First-principles data

We ran DD-PBE0 on ordered BaSn0.5Ge0.5O3 (#4) and found that its calculated Eg^dir is 5.714 eV.
When La2ScZrP4 (#10) is calculated with DFT-r2SCAN, the resistivity ρ at 300 K is 20 μΩ cm.
We ran DFT-PBEsol on LiLuNiSn (#216) ((001) biaxial strain, ε = +2%) and found that its atomic volume is 17 Å³/atom.
When Mg4IrPtAl2 (#187) is calculated with PET-OMat-S (machine-learned potential), the elastic constant C44 is 49.26 GPa, the Voigt-Reuss-Hill Poisson ratio ν_VRH is 0.279, the longitudinal wave velocity of the polycrystalline aggregate is 4.967 km s⁻¹, the polycrystalline transverse sound velocity is 2.751 km s⁻¹ and the θD from elastic constants is 349.0 K.
We ran PET-OMat-S (machine-learned potential) on ordered Ba0.5Ca0.5RhGe (#99) and found that its lowest ω_opt(Γ) (< 0 if imaginary) is 77.29 cm^-1.
When Sc3CoAl3Ge2 (#189) ((10-10) biaxial strain, ε = +1.5%) is calculated with DFT-HSE06, the atomic volume is 17 Å³/atom.
We ran r2SCAN+SOC on ordered PbGe0.75Sn0.25 (#160) and found that its D(E) averaged from about 0.2 eV below to about 0.2 eV above EF is 0.160 states/eV per atom.
When V2Re (#164) is calculated with HISS+SOC, the calculated Eg is 0.0 eV.
We ran DFT-PBEsol on SrAg2Te2 (#164) and found that its hole effective mass mh* harmonically averaged over directions is 0.185 m0.
When ordered Ba0.5Sr0.5CuSF (#99) (applied [110]–[001] shear of +1.2%) is calculated with DFT-PBEsol, the lowest ω_opt(Γ) (< 0 if imaginary) is 66.24 cm^-1, the orientationally averaged electronic relative permittivity εr,∞ is 5.700 and the static refractive index n(0) averaged over directions is 2.388.
When NaFeS3 (R-3) (+2% biaxial strain in the (0001) plane) is calculated with PET-MAD-S 1.6 (machine-learned potential) (remark: doubtful: it relaxed to a cell whose proportions differ from the given one's by over 8%; without LO-TO splitting), the highest phonon wavenumber at q = 0 (without LO–TO splitting) is 383 cm^-1.
We ran DFT-r2SCAN on PbCd2ZnSe4 (#6) ((001) biaxial strain, ε = +1.2%) and found that its lowest ω_opt(Γ) (< 0 if imaginary) is 22.49 cm^-1.
When Fe4TiSi3 (#123) is calculated with SevenNet-0 (machine-learned potential), the lowest ω_opt(Γ) (< 0 if imaginary) is 133.4 cm^-1.
When ScIn2N3 (P3m1) (+2% biaxial strain in the (0001) plane) is calculated with DFT-r2SCAN, the strain perpendicular to the (0001) plane is -1.426 %.
We ran DFT (LDA) on VZn3 (P63/mmc) and found that its D(E) averaged from about 0.2 eV below to about 0.2 eV above EF is 0.695 states/eV per atom and its maximum site-projected spin moment is 0.560 μB.
We ran DFT (LDA) on V2NiSi2 (#127) (same cell size and shape as Ti2NiSi2) and found that its D(E) averaged from about 0.2 eV below to about 0.2 eV above EF is 0.950 states/eV per atom.